AlCo2Fe2GaV2 (P-4m2, No. 115); r2SCAN meta-GGA; zz component of the Fe electric-field-gradient tensor in its principal axis system: 0.41 ×10²¹ V/m²; iron electric field gradient (EFG) asymmetry parameter: 0.26; zz component of the Co electric-field-gradient tensor in its principal axis system: -0.35 ×10²¹ V/m²; cobalt electric field gradient (EFG) asymmetry parameter: 0.77; Co quadrupolar coupling magnitude: 3.54 MHz; highest NQR transition frequency for Co: 0.711 MHz
CNTi2 (R-3m, No. 166); r2SCAN meta-GGA; zz component of the Ti electric-field-gradient tensor in its principal axis system: 0.10 ×10²¹ V/m²; titanium electric field gradient (EFG) asymmetry parameter: 0.00; Ti quadrupolar coupling magnitude: 0.591 MHz; highest NQR transition frequency for Ti: 0.127 MHz; zz component of the C electric-field-gradient tensor in its principal axis system: -0.01 ×10²¹ V/m²; zz component of the N electric-field-gradient tensor in its principal axis system: -0.18 ×10²¹ V/m²
CoRhSe3Tl (P21/m, No. 11); r2SCAN meta-GGA; zz component of the Rh electric-field-gradient tensor in its principal axis system: 1.12 ×10²¹ V/m²; rhodium electric field gradient (EFG) asymmetry parameter: 0.58
C8H6N3NaO2 (C2/c); r2SCAN+rVV10; zz component of the Na electric-field-gradient tensor in its principal axis system: -1.24 ×10²¹ V/m²; sodium electric field gradient (EFG) asymmetry parameter: 0.46; Na quadrupolar coupling magnitude: 3.11 MHz; highest NQR transition frequency for Na: 1.61 MHz
Ga4Ir4Mg3 (Immm, No. 71); r2SCAN meta-GGA; zz component of the Ga electric-field-gradient tensor in its principal axis system: -12.7 ×10²¹ V/m²; gallium electric field gradient (EFG) asymmetry parameter: 0.03; Ga quadrupolar coupling magnitude: 52.6 MHz; highest NQR transition frequency for Ga: 26.3 MHz
LiS4SbTl2 (I-4, No. 82); r2SCAN+rVV10; zz component of the Li electric-field-gradient tensor in its principal axis system: 0.133 ×10²¹ V/m²; lithium electric field gradient (EFG) asymmetry parameter: 0.00; Li quadrupolar coupling magnitude: 0.128 MHz; highest NQR transition frequency for Li: 0.064 MHz; zz component of the Sb electric-field-gradient tensor in its principal axis system: 2.35 ×10²¹ V/m²; antimony electric field gradient (EFG) asymmetry parameter: 0.00
Ba2BiO6V (Cmc21, No. 36); r2SCAN meta-GGA; zz component of the Ba electric-field-gradient tensor in its principal axis system: -10.4 ×10²¹ V/m²; barium electric field gradient (EFG) asymmetry parameter: 0.49; Ba quadrupolar coupling magnitude: 59.2 MHz; highest NQR transition frequency for Ba: 30.8 MHz; zz component of the Bi electric-field-gradient tensor in its principal axis system: -31.0 ×10²¹ V/m²; bismuth electric field gradient (EFG) asymmetry parameter: 0.51
Bi3O7Sb (C2221, No. 20); r2SCAN meta-GGA; zz component of the Sb electric-field-gradient tensor in its principal axis system: 6.91 ×10²¹ V/m²; antimony electric field gradient (EFG) asymmetry parameter: 0.01; Sb quadrupolar coupling magnitude: 90.7 MHz; highest NQR transition frequency for Sb: 27.2 MHz
Ce3K3LiS8 (R-3m, No. 166); r2SCAN+rVV10; zz component of the K electric-field-gradient tensor in its principal axis system: -1.58 ×10²¹ V/m²; potassium electric field gradient (EFG) asymmetry parameter: 0.53; K quadrupolar coupling magnitude: 2.31 MHz; highest NQR transition frequency for K: 1.21 MHz; zz component of the Li electric-field-gradient tensor in its principal axis system: 0.04 ×10²¹ V/m²; lithium electric field gradient (EFG) asymmetry parameter: 0.00
Ba3O9Rh2W (P63/mmc, No. 194); r2SCAN meta-GGA; zz component of the Rh electric-field-gradient tensor in its principal axis system: 1.09 ×10²¹ V/m²; rhodium electric field gradient (EFG) asymmetry parameter: 0.00; zz component of the W electric-field-gradient tensor in its principal axis system: 3.82 ×10²¹ V/m²; tungsten electric field gradient (EFG) asymmetry parameter: 0.00
In4LiS8Sc (R3m, No. 160); r2SCAN meta-GGA; zz component of the Li electric-field-gradient tensor in its principal axis system: 0.00 ×10²¹ V/m²; zz component of the Sc electric-field-gradient tensor in its principal axis system: 0.35 ×10²¹ V/m²; scandium electric field gradient (EFG) asymmetry parameter: 0.00; Sc quadrupolar coupling magnitude: 1.84 MHz; highest NQR transition frequency for Sc: 0.394 MHz
AgLa4Zn (P4/mmm, No. 123); r2SCAN meta-GGA; zz component of the Ag electric-field-gradient tensor in its principal axis system: -3.46 ×10²¹ V/m²; silver electric field gradient (EFG) asymmetry parameter: 0.00; zz component of the Zn electric-field-gradient tensor in its principal axis system: -1.25 ×10²¹ V/m²; zinc electric field gradient (EFG) asymmetry parameter: 0.00; Zn quadrupolar coupling magnitude: 3.68 MHz; highest NQR transition frequency for Zn: 1.10 MHz